DFT results

According to r²SCAN, NbRh3 on InP(110) has an interface energy E_int of 0.43 J m⁻².
At the r²SCAN level, the TiSi₂/Si(001) interface, with In segregation shows an interface energy E_int of 1.56 J m⁻².
According to r²SCAN, the Ta₂Co/InGaP₂(001) interface has an interface energy E_int of 0.27 J m⁻².
At the r²SCAN level, TaNi3 on ZnSe(110) shows an interface energy E_int of 1.41 J m⁻².
At the r²SCAN level, TaAl3 on SiGe(001) shows an interface energy E_int of 1.10 J m⁻².
According to r²SCAN, TiC on In2AsP(001) has an interface energy E_int of 0.79 J m⁻².
According to r²SCAN, the NiSi₂/Si(111) interface, with Ir segregation has an interface energy E_int of -0.26 J m⁻².
According to r²SCAN, NbRh on 4H-SiC(000-1) has an interface energy E_int of 1.03 J m⁻².
According to r²SCAN, the ZrRuSi/O-terminated diamond(001) interface has an interface energy E_int of -4.97 J m⁻².
At the r²SCAN level, ScNiGa2 on diamond(110) shows an interface energy E_int of 3.91 J m⁻².
At the r²SCAN level, the Zr₂Si/Si(001) interface, with Ca segregation shows an interface energy E_int of 0.47 J m⁻².
According to r²SCAN, the Nb₃Au/diamond(001) interface has an interface energy E_int of 3.31 J m⁻².
At the r²SCAN level, the ZrSi₂/Si(001) interface, with Be segregation shows an interface energy E_int of 1.03 J m⁻².
At the r²SCAN level, the Sn/β-Ga₂O₃(001) interface shows an interface energy E_int of 0.96 J m⁻².
According to r²SCAN, YGa on AlGaN2(10-10) has an interface energy E_int of 0.54 J m⁻².
At the r²SCAN level, the Gd₃Si₅/Si(001) interface, with F segregation shows an interface energy E_int of -0.09 J m⁻².
According to r²SCAN, Nb3Sb on 3C-SiC(110) has an interface energy E_int of 1.84 J m⁻².
At the r²SCAN level, the Nb₃Rh/diamond(110) interface shows an interface energy E_int of 3.58 J m⁻².
At the r²SCAN level, the ZrCu₅/InGaAs₂(110) interface shows an interface energy E_int of 0.60 J m⁻².
According to r²SCAN, the ZrGa/InAlAs₂(001) interface has an interface energy E_int of -0.55 J m⁻².
At the r²SCAN level, the Pt₂Si/Ga₂AsSb(001) interface shows an interface energy E_int of 0.66 J m⁻².
According to r²SCAN, the Ni₂Si/Si(110) interface, with Sn segregation has an interface energy E_int of 1.11 J m⁻².
At the r²SCAN level, the PdGa₅/6H-SiC(0001) interface shows an interface energy E_int of 1.38 J m⁻².
According to r²SCAN, Zr2Ga on Si(111) has an interface energy E_int of -0.11 J m⁻².
According to r²SCAN, the Ti₃SiC₂/AlGaAs₂(001) interface has an interface energy E_int of -0.61 J m⁻².
At the r²SCAN level, the Ni₃Sn₄/GaN(0001) interface shows an interface energy E_int of 1.39 J m⁻².
According to r²SCAN, ErSi on Si(111) has an interface energy E_int of 0.93 J m⁻².
According to r²SCAN, the Ti₂In₅/Si(001) interface has an interface energy E_int of 0.94 J m⁻².
At the r²SCAN level, the ScCu₂Ga/4H-SiC(0001̄) interface shows an interface energy E_int of 0.97 J m⁻².
At the r²SCAN level, the Ag/F-terminated diamond(110) interface shows an interface energy E_int of -3.75 J m⁻².
According to r²SCAN, Ti on CdSe(10-10) has an interface energy E_int of -0.68 J m⁻².
According to r²SCAN, the Hf₅Si₃/Si(110) interface, with Te segregation has an interface energy E_int of 1.05 J m⁻².